Formula  Symmetry  Method  Remark  Formation energy [eV per atom]
AgCu8  I4/mmm, No. 139  optB88-vdW  doubtful: it includes the strain energy of another functional's geometry  0.04
Cd2MgS6Zn3  P1, No. 1  MACE-MPA-0 (machine-learned potential)  -  -0.85